Computed values

Calculations on an O atom (bonded to 2 Al at 1.74 to 1.75 Å with an angle of 107°; 3.7 Å from the defect's centre; 5.4 Å into the amorphous Al2O3 from the interface) at interstitial H (charge -1; 5.4 Å into the amorphous Al2O3 from the interface) in a stack of all-amorphous Al₂O₃-on-SiO₂ stack with r²SCAN ΔSCF on HSE06 geometries (remark: atoms' shifts narrowly missed their lab check; one small model of the interface; includes a wider rearrangement of the stack; atoms move off their sites) yield an O 1s core-electron binding energy shift (ΔCEBE), zeroed at the interior average of the amorphous Al₂O₃ film without the defect of -1.30 eV.
With LAK ΔSCF on r²SCAN geometries, we obtain for an O atom (neighbours Ga at 1.87 Å (which has 4 O), Ga at 1.91 Å (5 O), In at 2.14 Å (4 O); 3.65 Å from the defect) at an O vacancy (charge 0; the missing O was bonded to 2 In and 2 Zn; nearest metals In at 2.1 Å, In at 2.1 Å, Zn at 2.5 Å, Zn at 2.6 Å and Ga at 3.7 Å) in amorphous InGaZnO4 of low density (5.24 g/cm³) (remark: not checked against measurements; a learned potential made the glass; includes a lasting rearrangement of the glass) a XPS chemical shift ΔEb of the O 1s level relative to its mean in the defect-free film of -0.52 eV.
Calculations on an O atom (of a hydroxyl; neighbours Zn at 2.01 Å (which has 4 O), Ga at 2.04 Å (5 O), Zn at 2.23 Å (5 O); H at 0.987 Å; 0.99 Å from the defect) at interstitial H (charge +1; as a hydroxyl; nearest metals In at 2.5 Å, Zn at 2.5 Å, Zn at 2.5 Å, Ga at 2.7 Å and Ga at 3.0 Å) in a-In–Ga–Zn–O with cation ratio In:Ga:Zn = 3:1:2 with r²SCAN ΔSCF (remark: a learned potential made the glass; without the cell's charged background, about 0.2 eV higher per unit of positive charge) yield a XPS chemical shift ΔEb of the O 1s level relative to its mean in the defect-free film of 1.36 eV.
Calculations on Sn at the Si position next to F at the O position in alpha-quartz SiO₂ (charge +1, atom: O with 1 Si at 1.63 Å and 1 Sn at 1.91 Å, 1.8 Å from the defect) with PBEsol ΔSCF on r²SCAN geometries (remark: such values missed their lab check) yield an O 1s core-level shift (CLS) referenced to the ideal bulk crystal of 0.53 eV.